{"formula": "bare W(110)", "case": "dimethylbis(methylcyclopentadienyl)hafnium adsorbed on a full inhibitor layer of bis(dimethylamino)dimethylsilane (bound by SiMe2(NMe2)2 → SiC4H12N* + C2H6N*; 1.3 per nm²), less one molecule per cell,, 1.48 nm² cell", "xc": "r2SCAN+rVV10", "remark": "the inhibitors move aside, over an unknown barrier", "shortest adsorbate–surface Hf–W distance (Hf of the adsorbate, W of the surface) [Å]": 2.83, "shortest adsorbate–surface C–W distance (C of the adsorbate, W of the surface) [Å]": 2.16, "z(Hf, precursor) − z(top heavy atom, undisturbed layer) [Å]": -1.0, "q_Bader of the adsorbed molecule [e]": -1.44}